HSE06 run on HfO2 (Pca21), In on Hf's site, charge 0, spin 1/2, about C1 symmetry, nucleus: Hf with 7 O at 2.04 to 2.22 Å, 2.04 Å from the atom with the most spin (remark: a lower, rearranged state exists; the electron may be partly the host's own; the isotropic part lacks core polarization) finished: principal ¹⁷⁷Hf hyperfine value (smallest in size) = -23.5 MHz, principal ¹⁷⁷Hf hyperfine value (middle in size) = -25.1 MHz, principal ¹⁷⁷Hf hyperfine value (largest in size) = -26.1 MHz
HSE06 run on ordered Hf₀.₅Zr₀.₅O₂ (No. 7), Ga on the Hf site paired with an O vacancy defect, polar orthorhombic phase, Hf and Zr in alternate (001) planes, charge +2, spin 1/2, on the O site with 2 Hf and 1 Zr at a mean 2.11 Å, about C1 symmetry, nucleus: Hf with 7 O at 2.01 to 2.41 Å, 2.41 Å from the atom with the most spin (remark: the isotropic part lacks core polarization) finished: principal ¹⁷⁷Hf hyperfine value (smallest in size) = -8.31 MHz, principal ¹⁷⁷Hf hyperfine value (middle in size) = -8.77 MHz, principal ¹⁷⁷Hf hyperfine value (largest in size) = -10.5 MHz